MgZn5O6 (#8) by MACE-MPA-0 (machine-learned potential) (remark: without LO-TO splitting) -> highest phonon wavenumber at q = 0 (without LO–TO splitting) 544 cm⁻¹
LaRhSi3 (#107) by PBEsol (remark: without LO-TO splitting) -> highest phonon wavenumber at q = 0 (without LO–TO splitting) 368 cm⁻¹
hexagonal WC (#187) by PBEsol (remark: without LO-TO splitting) -> highest phonon wavenumber at q = 0 (without LO–TO splitting) 623 cm⁻¹
ordered NbSe0.5Te1.5 (#156) by PBE+D3(BJ) (remark: without LO-TO splitting) -> highest phonon wavenumber at q = 0 (without LO–TO splitting) 270 cm⁻¹
NaGaSeTe (#123) by PET-OMAD-S (machine-learned potential) (remark: without LO-TO splitting) -> highest phonon wavenumber at q = 0 (without LO–TO splitting) 248 cm⁻¹
TiNbAlC (#187), +3% strain along the [0001] axis, no transverse cell relaxation by PET-MAD-S 1.6 (machine-learned potential) (remark: without LO-TO splitting) -> highest phonon wavenumber at q = 0 (without LO–TO splitting) 644 cm⁻¹
SrHfO3 (#74), under uniaxial strain of -1% in the [100] direction by PBEsol (remark: without LO-TO splitting) -> highest phonon wavenumber at q = 0 (without LO–TO splitting) 826 cm⁻¹
GaVO4 (#65) by PET-OMat-S (machine-learned potential) (remark: without LO-TO splitting) -> highest phonon wavenumber at q = 0 (without LO–TO splitting) 767 cm⁻¹
LaZrTaO6 (#149) by PET-OMat-S (machine-learned potential) (remark: without LO-TO splitting) -> highest phonon wavenumber at q = 0 (without LO–TO splitting) 711 cm⁻¹
MnCoB2 (#11) by PET-OMat-S (machine-learned potential) (remark: without LO-TO splitting) -> highest phonon wavenumber at q = 0 (without LO–TO splitting) 724 cm⁻¹
Ce3ZrO8 (#12), pressure: 10 GPa by SevenNet-l3i5 (machine-learned potential) (remark: without LO-TO splitting) -> highest phonon wavenumber at q = 0 (without LO–TO splitting) 599 cm⁻¹
CdZn2P2 (P-42m) by WC (remark: without LO-TO splitting) -> highest phonon wavenumber at q = 0 (without LO–TO splitting) 346 cm⁻¹